Calculated properties

When substitutional Pt on the Se site in freestanding InSe monolayer is calculated with HSE06 hybrid DFT (remark: such sites, shapes and spins missed their lab check), the μ_spin, net, at charge 0 is 0.0 μB, the shortest Pt–In interatomic distance at charge 0 is 2.61 Å, the atomic charge of Pt by Bader partitioning, total charge 0 is -0.70 e, the μ_spin, net, at charge -1 is 1 μB, the shortest Pt–In interatomic distance at charge -1 is 2.57 Å and the atomic charge of Pt by Bader partitioning, total charge -1 is -0.78 e.
We ran r²SCAN+rVV10 on the etch step (*N)SiF3 + Cl2(g) → *NCl + SiClF3(g) (Cl2 breaking the last Si-N back bond; once the site has reacted with 2 HF; the site also has a dative bond) on β-Si3N4(0001) with NH2 and NH coverages of 6.0 and 6.0 nm⁻² (supercell cross-section 1.50 nm²) (remark: the reference surface relaxed to a lower form) and found that its E_HOMO (slab, before reaction, vs. vacuum) is -4.98 eV and its energy of the lowest unoccupied state of the initial slab, referenced to vacuum is -0.92 eV.
We ran LAK with a full core hole on r²SCAN geometries on an O atom (neighbours Ga at 1.82 Å (which has 4 O), Ga at 1.92 Å (5 O), Ga at 1.94 Å (4 O); 2.7 Å from the defect) at an O vacancy (charge 0; the missing O was bonded to 2 Ga and 1 Zn; nearest metals Zn at 1.5 Å, Ga at 1.6 Å, Ga at 1.8 Å, Ga at 3.1 Å and Ga at 3.3 Å) in amorphous oxide of Ga and Zn in the atomic ratio 2:1 (1 eV broadening, energies calibrated against the measured ZnO peak) (remark: such values missed their lab check; a learned potential made the glass) and found that its leading-edge position of the O K-edge XAS at σ_abs = 0.25 Mb is 532.69 eV, its normalized first moment of the O K-edge XAS spectrum over 528–548 eV is 538.83 eV, its energy of the 1st of 2 peaks in the oxygen K-edge X-ray absorption spectrum is 535.4 eV and its photon energy of O K-edge absorption peak 2 of 2 is 540.0 eV.
When the etch step Br2(g) → Br (held as an anion, near the surface but with no covalent bond to it) + Br (on the site's own Si and its neighbour Si), with the surface's Si-Si (the named bond) parted (the first reaction of Br2 near the Si-Si chain bond of (*Si)(*SiH)SiBr2; once the site has reacted with 1 HBr) on Si(110):H (1 H per top Si) (supercell cross-section 1.25 nm²) is calculated with transition-state theory on RPBE//r²SCAN+rVV10 (remark: r2SCAN+rVV10 missed its lab check on barriers; another bond may react more easily), the base-10 logarithm of the reaction rate in s⁻¹ per unoccupied site, starting from the gaseous reactant at 1 Torr and 25 °C is -11.8, the base-10 logarithm of the reaction rate in s⁻¹ per unoccupied site, starting from the gaseous reactant at 1 Torr and 250 °C is -5.8 and the base-10 logarithm of the reaction rate in s⁻¹ per unoccupied site, starting from the gaseous reactant at 1 Torr and 600 °C is -2.5.
We ran r²SCAN on r²SCAN+rVV10 geometries on a Cl atom (bonded to Mo) of intact adsorbed MoCl5 on bare CoSi2(111), ending in a Si-Co-Si trilayer (coverage 0.91 per nm²) (remark: at best metastable, as a reacted form is lower) and found that its Bader effective charge of chlorine in the ground state is -0.54 e and its Cl atomic spin moment (ground state) is 0.11 μB.
We ran PBEsol on HSE06 geometries on As on Si's site next to F on C's site in 4H-SiC (P63mc) (4H polytype, charge +1, spin 1/2, on the hexagonal site of Si and the quasi-cubic site of C, about C1 symmetry, nucleus: As with 3 C at 1.96 to 2.00 Å, part of the defect, 3.16 Å from the atom with the most spin) (remark: the isotropic part lacks core polarization; in a test radical the isotropic part was over 25% off the all-electron value) and found that its isotropic part of the ⁷⁵As hyperfine interaction is 861 MHz and its axial hyperfine interaction parameter b for ⁷⁵As (where A∥ = a + 2b) is 20.0 MHz.
When an O atom (neighbours Ga at 1.83 Å (which has 4 O), Ga at 1.86 Å (4 O), Zn at 1.94 Å (4 O)) in amorphous oxide of Ga and Zn in the atomic ratio 1:1 (pristine, quenched model 4, 1 eV broadening, energies calibrated against the measured ZnO peak) is calculated with LAK with a full core hole on r²SCAN geometries (remark: such values missed their lab check; a learned potential made the glass), the leading-edge position of the O K-edge XAS at σ_abs = 0.25 Mb is 532.61 eV, the normalized first moment of the O K-edge XAS spectrum over 528–548 eV is 538.71 eV, the energy of the 1st of 3 peaks in the oxygen K-edge X-ray absorption spectrum is 535.7 eV, the photon energy of O K-edge absorption peak 2 of 3 is 537.4 eV and the O K-edge photoabsorption peak location (no. 3 of 3) is 543.8 eV.
When substitutional In on the Ga site paired with substitutional S on the O site (In(Ga)–S(O)) in β-Ga2O3 (charge +1, spin 1/2, on the O site with 3 Ga at a mean 1.91 Å and the Ga site with 6 O at a mean 2.00 Å, about C1 symmetry, nucleus: In with 5 O at 2.06 to 2.18 Å and 1 S at 2.53 Å, part of the defect, 2.53 Å from the atom with the most spin) is calculated with HSE06 hybrid DFT (remark: this charge is never the stable one; the isotropic part lacks core polarization), the A_iso(¹¹⁵In) is 65.9 MHz and the ¹¹⁵In dipolar hyperfine coupling T (A∥ = A_iso + 2T) is 23.0 MHz.
When an N atom (in C6H18N3Sn; bonded to 2 C and Sn; one of 2 alike) of reacted Sn(NMe2)4 (split into C6H18N3Sn (on Ge and Si) and C2H6N (on Si)) on buckled-dimer Si0.5Ge0.5(100)p(2×2) surface without adsorbates (areal coverage of 0.82 per square nanometer) is calculated with HSE06 ΔSCF on r²SCAN+rVV10 geometries (remark: not checked against measurements; one random arrangement of the alloy; other products may be lower), the N 1s core-electron binding energy shift (ΔCEBE) relative to N attached to 2 C and one Sn in gaseous Sn(N(CH3)2)4 is -0.33 eV.
We ran LC-ωPBE-D3(BJ)/SMD//B3LYP-D4 on the H2SO4-facilitated splitting of the Si–N linkage of Si(NH2)2F-NHSiH3 (a molecular model of silicon nitride) by water in aqueous media (reactants plus 3 explicit H2O, preformed etchant complex conc. 1 M, associative mechanism) (remark: this method missed its lab check) and found that its relative Gibbs energy of the pre-reactive complex (25 °C, separated reactants as zero) is -7.8 kJ/mol and its G(TS1) − G(separated reactants) for Si–O formation at 25 °C is -0.7 kJ/mol.
We ran r²SCAN+rVV10 on the reaction Al-O + HCl → Al-Cl + H-O of one molecule with one Al-O bond in amorphous Al2SiO5 (at one 1.92 Å bond picked for a low transition state, with the attacked Al bonded to 5 O, and the leaving O to 3 Al at angles of 124° and 127° to the bond, with the molecule beside it, before it reacts) (remark: a learned potential made the glass) and found that its distance between the attacked Al and the leaving O is 1.92 Å, its distance of the molecule's chlorine atom from the attacked aluminum atom is 3.58 Å, its distance of the transferred hydrogen atom from the molecule's chlorine atom is 1.33 Å and its separation between the departing oxygen and the hydrogen being transferred is 3.86 Å.
When InAlP2 (space group P-4m2) in which Cd replaces 3.12% of the Al atoms (3.4×10²⁰ cm⁻³) (chemically ordered alloy, periodic neutral impurities, r2SCAN lattice of the undoped host, spin-orbit coupling neglected) is calculated with r2SCAN meta-GGA (remark: not checked against measurements), the distance of EF below the VB edge is 0.129 eV and the conduction band minimum relative to the Fermi level is 2.017 eV.
When a C atom (bonded to 3 H and N; one of 3 alike) of intact adsorbed AlH3(NMe3) on H-covered Ru(0001) (θ = 1 ML, fcc sites) (areal coverage of 0.99 per square nanometer) is calculated with RPBE ΔSCF on r²SCAN+rVV10 geometries (remark: not checked against measurements; the hole is probably overscreened in this small cell; a charge-transfer final state, so the main line may lie higher), the core-level C 1s binding-energy shift (relative to C bonded to 3 H and N in gaseous AlH3(NMe3), after adding the adsorbate-free surface's work function) is -0.23 eV.
When an oxygen divacancy (V(O)–V(O)) in baddeleyite-type HfO2 (4-fold Hf-coordinated O site (mean distance 2.20 Å) and 4-fold Hf-coordinated O site (mean distance 2.20 Å), total magnetic moment 0 μB for q = 0 and 1 μB for q = -1, metastable configuration for q = 0) is calculated with DD-r²SCAN, the (0/-1) level relative to the valence band maximum is 5.35 eV and the (0/-1) level's depth below the conduction band minimum is 1.23 eV.
We ran r²SCAN+rVV10 on rev-vdW-DF2 geometries on an ordered monolayer of the phosphonic acid C11H25O4P (R-PO(OH)2 → RPO3H* + ½ H2, R = 11-hydroxyundecyl) on bare Au(111) (remark: not checked against measurements; without the herringbone reconstruction; a small difference, which magnifies errors) and found that its reaction energy per additional molecule as coverage goes from 3.43 to 3.92 nm⁻² (negative if favourable) is -1.6 eV and its reaction energy per additional molecule as coverage goes from 3.92 to 4.58 nm⁻² (negative if favourable) is -2.2 eV.
When the reaction CH2C(O)O* → CHC(O)O* + H* on Pt(111) is calculated with r²SCAN+rVV10//rev-vdW-DF2 (remark: the same calculation in rev-vdW-DF2 missed its lab check), the forward activation barrier from the adsorbed reactant is 0.72 eV.
We ran r2SCAN meta-GGA on an O atom (bonded to 2 Ga and 1 Zn; 3.03 Å from the defect) at interstitial H (charge +1; as a hydroxyl; nearest metals Ga at 2.4 Å, Zn at 2.5 Å, Zn at 2.5 Å, Ga at 2.6 Å and Ga at 2.8 Å) in amorphous oxide of Ga and Zn in the atomic ratio 5:1 (remark: not checked against measurements; a learned potential made the glass; without the cell's charged background, about 0.2 eV higher per unit of positive charge; with the core hole its sign may differ) and found that its initial-state oxygen 1s core-electron binding energy minus its mean value in the film without defects is 0.30 eV and its initial-state oxygen 1s core-electron binding energy minus that of the same atom without the defect is 0.10 eV.
When the reaction O-Mn(C5H5)* + N2H4 → O-Mn(NHNH2)* + CpH (co-reactant's ligand exchange; following O-H* + MnCp2 → O-Mn(C5H5)* + CpH; the grafted Mn is bonded to one O and one OH of the surface) on α-cristobalite SiO2(101) surface with a single-silanol density of 4.9 nm⁻² (periodic surface cell, 1.63 nm²) is calculated with r²SCAN+rVV10 (remark: the reference surface isn't in its lowest form), the R(H-C) in the transition-state geometry, new bond is 1.27 Å, the R(Mn-N) in the transition-state geometry, new bond is 2.07 Å, the R(N-H) in the transition-state geometry, bond broken is 1.54 Å, the length of the shortest of 5 scissile Mn–C bonds in the TS geometry is 2.34 Å, the length of the longest of 5 scissile Mn–C bonds in the TS geometry is 3.10 Å and the lower bound on the size of the imaginary frequency along the reaction coordinate at the TS is 669 cm^-1.
When the band of the antisymmetric deformation of CH3 bonded to N (mixed with the antisymmetric deformation of CH3 bonded to C; scissor of CH2 bonded to C and N; 6 modes per cell) at the reacting site after the step O-H* + Hf(NEtMe)4 → O-Hf(NEtMe)3* + HNEtMe on OH/H-terminated Ge(100)-(2×1) (one of each per dimer, all OH on the same side of the dimer row) (supercell cross-section 1.3 nm²) is calculated with rev-vdW-DF2 (remark: not checked against measurements; the product may have lower forms), the infrared intensity I⊥ (per cell, field perpendicular to the surface plane) is 9.5 km/mol.
We ran HSE06 hybrid DFT on a Si dangling bond with N_3 back-bonding and an added H, near the Si3N4/GaN interface on the polar faces (Si3N4/GaN interface #2 (N-polar, (000-1)), 5.1 Å on the amorphous Si3N4 side) (remark: one site in one model; a lower structure may be missing; not checked against measurements) and found that its E_bind(H) (isolated-atom reference, exothermic positive, EF at midgap of GaN) is 4.00 eV and its H binding energy Eb (free-atom reference, positive if bound, EF at the GaN CBM) is 3.70 eV.
When the ligand transfer F* + BCl3 → Cl* + BFCl2, which hands Cl to a top Sc atom (originally bonded to 6 F) on ScF3(100) surface at a six-coordinate site (1.62 nm^2 surface supercell) is calculated with ωB97M-V//r²SCAN+rVV10 (remark: not checked against measurements), the adsorption energy before reaction (negative if bound) is -1.29 eV, the net reaction energy including product desorption, relative to the separated reactants is -0.63 eV, the ΔE from separated reactants to adsorbed products, prior to desorption is -2.01 eV and the desorption energy of the product molecule is 1.39 eV.
We ran ωB97X-D3(BJ) on gaseous Rh(OH)2F4 and found that its dipole moment μ is 1.73 D.
When a Zn atom (bonded to 3 O at 1.86 to 2.25 Å, 1 Zn at 2.59 Å and 1 Ga at 2.79 Å; 1.7 Å from the defect's centre; 0.8 Å into the amorphous InGaZnO4 from the interface) at an O vacancy (charge 0; 2.2 Å into the amorphous InGaZnO4 from the interface) in a stack of SiO2 on InGaZnO4 (both amorphous) is calculated with HSE06 hybrid DFT (remark: one small model of the interface), the ground-state IAO charge of Zn is 1.37 e.
We ran rev-vdW-DF2//r²SCAN+rVV10 on the reaction Ti(tfac)* + Htfac(g) → Ti(tfac)2* + H* (on O) (tfac = trifluoroacetylacetonate) at a top Ti atom (originally bonded to 5 O) on clean (101) surface of anatase TiO2 (1.55 nm^2 surface supercell) (remark: not checked against measurements; a state may be metastable; the last uptake includes an O atom's return to its site) and found that its ligand-uptake reaction energy is -0.85 eV.
When gaseous Se(SiMe3)F (name: fluoro(trimethylsilyl)selenium) is calculated with G0W0@ωB97X-D3(BJ)//ωB97X-D3(BJ), the negative of the energy of occupied level 1 relative to vacuum, counted from the highest, degenerate levels grouped is 8.9 eV, the negative of the energy of occupied level 2 relative to vacuum, counted from the highest, degenerate levels grouped is 10.4 eV, the negative of the energy of occupied level 3 relative to vacuum, counted from the highest, degenerate levels grouped is 11.6 eV, the negative of the energy of occupied level 4 relative to vacuum, counted from the highest, degenerate levels grouped is 13.9 eV, the negative of the energy of occupied level 5 relative to vacuum, counted from the highest, degenerate levels grouped is 14.2 eV and the negative of the energy of occupied level 6 relative to vacuum, counted from the highest, degenerate levels grouped is 14.3 eV.
We ran rev-vdW-DF2 on the reaction N(CH3)2* → CH3NCH2* + H* on Si-terminated NbSi2(10-12) precovered with 13.7 Si per nm² (1.53 nm² cell) (remark: this method missed its lab check on clean surfaces' barriers; the surface itself rearranges; the layer rearranges into a higher form than its reference, and a lower one may exist; the layer has a lower arrangement that the search missed) and found that its forward activation barrier from the adsorbed reactant is 1.22 eV.
We ran LAK on r²SCAN geometries on an In atom (bonded to 5 O; 2.64 Å from the defect) at an O vacancy (charge +2; the missing O was bonded to 4 In; nearest metals In at 2.4 Å, In at 2.4 Å, In at 2.6 Å, In at 2.7 Å and Ga at 3.3 Å) in amorphous 3:2:1 indium-gallium-zinc oxide (remark: such values missed their lab check, which had only other elements; a learned potential made the glass; includes a lasting rearrangement of the glass) and found that its ¹¹⁵In quadrupolar coupling constant C_Q is 231 MHz.
When yttrium-doped wurtzite Al0.67Sc0.33N (16.7% of cation sites) ((0001) film under +3% biaxial strain, one quasirandom Al24Sc16Y8N48 supercell, lowest of the unconstrained polarization-reversal paths found, 48 f.u. reversed) is calculated with DFT-LDA (remark: not checked against measurements), the energy barrier for polarization reversal is 17.1 meV per formula unit.
When the reaction Si-C + HCl → Si-Cl + H-C of one molecule with one Si-C bond in SiOCN glass (H atomic fraction 11%, model stoichiometry Si40O40N18C10H14) (in the product, for one typical 2.02 Å Si–C bond, with the attacked Si bonded to 2 O and 2 C and the leaving C to 4 Si at 100°, 110° and 122° to the bond) is calculated with r²SCAN+rVV10 (remark: the glass is a bond-switching model; other bonds change too), the net charge on the attacked Si by Bader partitioning is 3.11 e, the leaving C Bader charge is -2.20 e, the QTAIM charge of the molecule's Cl atom is -0.76 e and the transferred-H Bader charge is 0.07 e.
When polar orthorhombic (Pca21) HfO2 with Mg on 6.25% of the cation sites and compensating vacancies on 3.12% of the O sites ((111) film, +2% biaxial strain, Hf30Mg2O62 SQS cell, homogeneous polarization switching via Pbcm with O crossing the cation planes) is calculated with r²SCAN+rVV10, the mean anion displacement relative to the cations is 0.780 Å and the mean effective charge of an anion over its switching displacement is -2.01 e.
We ran HSE06 ΔSCF on r²SCAN geometries on an oxygen divacancy (V(O)–V(O)) in alpha-quartz GeO2 (P3_121) (charge 0, atom: O with 2 Ge at 1.74 to 1.77 Å, 2.8 Å from the defect) (remark: such values missed their lab check) and found that its O 1s XPS chemical shift relative to the defect-free host is -0.35 eV.
We ran DD-PBE0 on HSE06 geometries on substitutional Cr on the Hf site (Cr(Hf)) in hafnium zirconium oxide (HfZrO4) (Pc) (polar orthorhombic phase, Hf and Zr in alternate (001) planes, charge 0, spin 1, about C1 symmetry, nucleus: O with 1 Cr at 1.97 Å, 2 Zr at 2.15 to 2.28 Å and 1 Hf at 2.40 Å, 1.97 Å from the atom with the most spin) and found that its ¹⁷O isotropic hyperfine coupling constant is 3.90 MHz, its anisotropic ¹⁷O hyperfine coupling constant b (A∥ = a + 2b) is 4.03 MHz, its ¹⁷O NQCC is -3.12 MHz and its N↑ − N↓ in the atom's Voronoi cell is -0.028 electrons.